{"formula": "TiPd2Ag", "sg": "Pmmn", "xc": "EAM (force field)", "bulk modulus [GPa]": 144}